Calculated properties

rutile TiO2 with 2 Al for Ti and 1 O vacancy in 8 formula units (lowest arrangement found, (001) film at -1% biaxial strain, space group Cm, the ideal rutile cell's axes a ≤ b, single domain at 0 K and fixed strain) was studied in GGA-PBEsol (remark: the same calculation in r2SCAN+rVV10 missed its lab check; undoped rutile TiO2 comes out much too soft), where its mean static dielectric constant ε0 equals 45.0, its static εr perpendicular to the film surface equals 74.3, its static κ along the a axis equals 30.3, its static dielectric constant along b equals 30.3 and its c-axis static dielectric constant equals 74.4.
Within r²SCAN+rVV10, NO(ads) on TiN(111) with NH termination, one NH on every next nitrogen lattice site (intact molecule, surface coverage 1.08 nm^-2) (remark: an idealized termination; a bond of the surface opens) is found to have a substrate deformation energy E_def,sub of 3.18 eV, a distortion energy of the adsorbate, E_dist,ads of 1.16 eV, an interaction energy between the distorted adsorbate and distorted surface of -4.79 eV, an adsorption energy contribution from nonlocal vdW correlation of -0.01 eV, a change in zero-point vibrational energy on adsorption of 0.03 eV and a maximum harmonic frequency of the adsorbate of 1135 cm-1.
Within r²SCAN+rVV10, a neutral C atom on Ge's site in clean Ge(001)-(2×1) (surface cell area 1.28 nm²) (remark: this method missed its lab check) is found to have a layer-9-to-top-layer segregation energy, negative values favour segregation of -0.51 eV, a second-layer (first subsurface layer) segregation energy, referenced to the ninth layer, negative if favourable of -0.33 eV, a segregation energy from the ninth to the third atomic layer (between the dimer rows), negative if favourable of 0.31 eV, a third-layer segregation energy under a dimer row, referenced to the ninth layer, negative if favourable of -0.64 eV, a ΔE_seg (L9 → L4, trough site between dimer rows), <0 favourable of 0.25 eV and an E(layer 4, under a dimer row) − E(layer 9) of -0.54 eV.
The band of the rock of CH3 bonded to Si (the highest in wavenumber of 3 such; 3 modes per cell) at the reacting site after the step O-H* + SiMe3(NMe2) → O-SiMe3* + HNMe2 on hydroxylated (0001)-oriented wurtzite ZnO surface with 5.6 × 10¹⁴ bridging OH/cm² (1.1 nm² supercell) was studied in r²SCAN+rVV10 (remark: not checked against measurements; the slab has an unscreened polarization field; the product may have lower forms), where its absolute IR intensity A per cell (E-field perpendicular to the surface) equals 5.4 km/mol.
the gas-phase reaction Si(CH3)3(N(C(CH3)(NCH3))(CH3)) → Si(CH3)3(N(C(CH3)(N))(CH3)) + CH3 was studied in PBE0-D3(BJ), where its 298 K enthalpy of reaction equals 315.4 kJ mol⁻¹ and its entropy of reaction at 298 K and 1 bar equals 163 J/(mol K).
Within B3LYP-D4/C-PCM, the first TS of Ge-O cleavage (GeO2 cluster model Ge(OH)F2-OGe(OH)3, etching species F⁻, aqueous) (3 further explicit waters, etchant at 1 mol/L, associative path; at this point: Ge-F forms) is found to have a germanium–oxygen separation along the bond to the leaving group of 1.739 Å, an abs(ν_imag) of 94 cm-1, an internuclear distance of the nascent Ge–F bond of 2.900 Å and an angle between the forming bond and the leaving-group bond of 78 degrees.
N(CH3)2 on the Si-terminated (111) surface of NiSi2 was studied in optB88-vdW//rev-vdW-DF2 (remark: the same calculation in rev-vdW-DF2 missed its lab check), where its ΔEf (vs. CH4(g), NH3(g), H2(g)) equals 0.78 eV.
Within rev-vdW-DF2, CH3CHCHCH on the Si-terminated PtSi(011) surface (axes b < a < c) is found to have a total net Bader charge summed over the adsorbate atoms of -1.23 e, a work-function difference between the surface with and without the adsorbate, one adsorbate per 1.58 nm² of -0.39 eV and a maximum harmonic vibrational wavenumber of the adsorbate of 3027 cm-1.
the CF3⁻ + NO⁺ ion-pair channel of gas-phase CF3NO under electron impact (parent molecule: trifluoronitrosomethane) was studied in r²SCAN-D4//ωB97X-D3(BJ) (remark: not checked against measurements), where its minimum energy thermochemically required for the reaction at 0 K equals 9.57 eV.
the first transition state in the aqueous cleavage of the Si-N bond of Si(OSiH3)3-NHSiH3 (a cluster model of silicon oxynitride) by F⁻ (3 further explicit waters, etchant at 1 mol/L, associative path; at this point: Si-O forms and H transfer) was studied in B3LYP-D4/C-PCM, where its silicon–nitrogen separation along the bond to the leaving group equals 1.710 Å, its abs(ν_imag) equals 88 cm-1, its internuclear distance of the nascent Si–O bond equals 2.192 Å and its angle between the forming bond and the leaving-group bond equals 83 degrees.
Within CCSD(T)//ωB97X-D3(BJ), electron-impact cracking of ZrO(OH)2 gas to ZrO(OH)⁺ + OH + 2e⁻ (remark: not checked against measurements) is found to have a minimum energy thermochemically required for the reaction at 0 K of 11.96 eV.
Within PBE0-D3(BJ), gaseous TeH(CF3) is found to have a Te-H bond distance, center to ligand of 1.657 Å, a Te-C bond distance, center to ligand of 2.173 Å, a q(Te) of the central atom, IAO of 0.17 e and a central-atom Te charge from Bader charge analysis of 0.52 e.
Sb on Ru's site at the coherent twin boundary on (111) in Ru (ruthenium) (space group Fm-3m) was studied in r²SCAN, where its Bader charge of Sb at the site nearest the fault plane equals 0.40 e, its dNN(Sb), site closest to fault plane equals 2.719 Å, its Q_Bader(Sb), far from the fault equals 0.34 e, its nearest-neighbor distance of Sb far from the fault equals 2.761 Å and its relaxation volume far from the fault equals 6.5 Å3.
Within r²SCAN+rVV10, wurtzite AlN with Sc on 50% of the cation sites ((0001) film at +2% biaxial strain, one quasi-random Al24Sc24N48 cell) (remark: this method missed its lab check) is found to have an electromechanical coupling coefficient k_t² of 54.2 %.
The reaction C4H7O2* + H* → C3H8 + CO2* at a full inhibitor layer of butanoic acid (bound by nPrCOOH + OH* → C4H7O2* + H2O; 4.5 per nm²) on amorphous Al2O3 with 7.2 OH per nm² (1.11 nm² cell) was studied in r²SCAN+rVV10 (remark: one patch of a glass that a learned potential made; the slab has a lower form), where its H–C separation at the saddle point for the bond that forms equals 1.32 Å, its interatomic C–C distance at the TS for a bond that breaks equals 1.97 Å, its dTS(O–H) of the bond cleaved in the reaction equals 1.40 Å and its lower bound for the imaginary normal-mode frequency of the first-order saddle point equals 1134 cm-1.
Within r²SCAN + T-matrix and Boltzmann transport, a S_{Si} center in Si (silicon) (charge state +2, free-carrier scattering neglected, defect concentration 1 × 10²⁰ cm⁻³) (remark: this method missed its lab check on dopants that give free carriers) is found to have a lattice contribution to thermal conductivity at 300 K including boundary scattering with Lb = 20 nm of 15.2 W m-1 K-1, a lattice contribution to thermal conductivity at 300 K including boundary scattering with Lb = 100 nm of 33.6 W m-1 K-1 and a lattice contribution to thermal conductivity at 300 K including boundary scattering with Lb = 1000 nm of 64.2 W m-1 K-1.